the aqueous oxidation of the Si-Ge bond of SiH2(OH)-GeH3 (a cluster model of SiGe) by peracetic acid, 3 further explicit waters, etchant at 1 mol/L, an alternative to the lowest path found, one-step oxidation; r2SCAN-D4/SMD//B3LYP-D4 (remark: this method missed its lab check; ωB97M-V's barriers for Ge and SiGe are far above those from measured etch rates); Gibbs free energy barrier at 25 °C (largest rise from the reactants or any preceding minimum): 55.4 kJ/mol
low-density amorphous InGaZnO4 (5.53 g/cm³), In atom (with a share of the trapped electrons; neighbours O at 2.10, 2.18, 2.34 and 2.35 Å; nearest metal In at 3.03 Å; 3.65 Å from the defect) at interstitial H (charge -1; as a hydroxyl; nearest metals Ga at 2.4 Å, In at 2.8 Å, In at 2.8 Å, Ga at 2.9 Å and Zn at 2.9 Å); DFT (r2SCAN) (remark: not checked against measurements; a learned potential made the glass; it may ionize in a larger cell; metals trap two of the electrons, and in HSE06 such forms are almost never as stable as charge +1; includes a lasting rearrangement of the glass; without the cell's charged background, about 0.2 eV higher per unit of positive charge; with the core hole its sign may differ); In 1s BE shift (initial state only) vs. mean In BE of the defect-free film: 0.34 eV; initial-state indium 1s core-electron binding energy minus that of the same atom without the defect: 0.20 eV
P-doped Σ9 (221)[1-10] symmetric tilt grain boundary of fcc Ir, 0.89 nm² per solute atom; RPBE (remark: the same calculation in r2SCAN missed its lab check); impurity segregation energy from substitutional solution in bulk iridium, energetically most favourable site (negative if bound): -1.92 eV
Zn substituting for Ga in free-standing monolayer GaSe; hybrid DFT (HSE06) (remark: a lower bound, as the guest's own compounds aren't counted; not checked against measurements); E_f(q = 0), Ga-rich, μ_Zn = μ(hcp Zn): 0.96 eV; E_f(q = 0), Se-rich, μ_Zn = μ(hcp Zn): -0.46 eV
cubic aluminum arsenide, point defect P_{Al}; hybrid DFT (HSE06); upper limit of the stable charge-state range: 2 e; minimum stable charge q_min: -1 e
rs-AlN with 41.7 cation% Sc, zero stress, one Al28Sc20N48 special quasirandom structure (SQS); DFT-PBEsol (remark: the same calculation in r2SCAN+rVV10 missed its lab check); ΔE relative to wurtzite: -26.6 meV per formula unit
hydrogenated a-SiCN containing 21 atom % H (Si46N32C26H28 supercell), reaction Si-N + NH3 → Si-NH2 + H-N of one molecule with one Si-N bond, averaged over 3 representative bonds; r2SCAN on r2SCAN+rVV10 geometries (remark: barely checked against measurements; the glass is a bond-switching model; this glass's gap and easiest reactions may be those of defects; probably about 0.2 eV too low, to judge by coupled cluster on molecules; many such bonds gave no path; at some sites the attacked bond doesn't fully break; at some sites the search may have missed a lower form; at some sites a higher saddle may lie on the way); TS energy (relative to the isolated molecule and bare glass): 2.86 eV
orthorhombic TiSi2 (titanium disilicide) (space group Fddd), Cl bound to the Si vacancy, Cl coordination: 5 Ti + 9 Si; DFT (r2SCAN); nearest Cl–Ti separation: 2.50 Å; nearest Cl–Si separation: 2.80 Å; Cl–vacancy distance (vacancy on the nearest ideal Si site): 0.02 Å
adsorbate-free Si(100) with buckled Si-Si dimers in a p(2×2) arrangement, surface Si atom (bonded to 3 Si, and to Si of the adsorbate; 0.3 Å below the adsorbate-free surface's top heavy atom) beside reacted SiHCl3 (split into Cl2HSi (on Si) and Cl (on Si)), at a coverage of 0.85/nm²; r2SCAN+rVV10 (remark: other products may be lower); min. Si-Si bond distance: 2.35 Å; longest Si–Si bond: 2.41 Å; Si–Si bond length to the adsorbate: 2.33 Å
clean ruthenium (0001) surface, inhibitor layer of CF3COOH (bound by CF3COOH → C2O2F3* + ½ H2), 1.57 nm² periodic slab model; optB88-vdW//r2SCAN+rVV10 (remark: r2SCAN+rVV10 missed its lab check on layers' densities and losses); θ_sat, until sites run out or further molecules gain over 1.1 eV less than the first: 6.3 molecules per nm²
vacant O site near the boundary between non-crystalline HfO2 and non-crystalline SiO2, 0.3 angstroms inside the HfO2 (amorphous) from interface 1; hybrid DFT (HSE06) (remark: one site in one model; a metastable level; this method missed its lab check); ε(+1/0) − E_VBM, a-HfO2: 2.33 eV
amorphous oxide of Ga and Zn in the atomic ratio 5:1, Ga atom (neighbours O at 1.90, 1.90, 1.94, 1.95 and 2.00 Å; nearest metal Ga at 2.98 Å; 4.97 Å from the defect) at an O vacancy (charge +1; the missing O was bonded to 1 Ga and 2 Zn; nearest metals Ga at 1.9 Å, Zn at 2.3 Å, Zn at 2.5 Å, Ga at 3.3 Å and Ga at 3.5 Å); HSE06 on r2SCAN geometries (remark: not checked against measurements; a learned potential made the glass; this method's Ga and In couplings were 30 to 70% too small in two measured radicals; the isotropic part lacks core polarization; this form is never the stable one in HSE06); ⁶⁹Ga isotropic hyperfine coupling constant: 68.4 MHz; principal hyperfine parameter Aii(⁶⁹Ga), smallest by absolute value: 66.0 MHz; principal ⁶⁹Ga HFCC (middle in magnitude): 66.3 MHz; principal ⁶⁹Ga hyperfine coupling constant of largest magnitude: 72.9 MHz